First-principles data

At the r2SCAN+rVV10 level, C in R-3m, #166 (P = 4 GPa) (remark: doubtful: so small a gap may close between the k-points) shows a calculated band gap E_g of 0.1 eV. Experiment gives C (diamond, Fd-3m) at ambient pressure a band gap of 5.5 eV (300 K).